EAM (force field) run on CoPdNi4 (space group Pm) finished: bulk modulus = 168 GPa
r²SCAN run on TiFeBiSrO₆ (space group R3) (remark: not the ground state) finished: bulk modulus = 121 GPa
PET-OMAD-S (machine-learned potential) run on Ga₂Al₂PAs₃ (space group F-43m) finished: bulk modulus = 69 GPa
PET-MAD-S 1.6 (machine-learned potential) run on In4GaP4Bi (space group R3m) finished: bulk modulus = 59 GPa